Computed values

We ran PET-OMat-S (machine-learned potential) on Ru2TbB2 in #139 and found that its frequency of the lowest Γ-point optical mode (negative values denote imaginary frequencies) is 94.13 1/cm.